| Compound | Symmetry | Theory | Splitting of the top two valence bands [eV] |
|---|---|---|---|
| Ag3WO3F3 | R3 | r2SCAN meta-GGA | 0.20 |
| RbAsH2 | Pmmn | r2SCAN meta-GGA | 0.37 |
| C2H13B11KNO | C2/m | r2SCAN+rVV10 | 0.04 |
| Na4HgI4 | I4/m | r2SCAN+rVV10 | 0.00 |
| defect chalcopyrite HgGa2Te4 | I-4 | r2SCAN+rVV10 | 0.00 |
| C18H18Cl2N2O2 | P-1 | r2SCAN+rVV10 | 0.49 |
| LiHfON | P4/mmm | r2SCAN meta-GGA | 0.00 |
| C18H17N3 | P-1 | r2SCAN+rVV10 | 0.17 |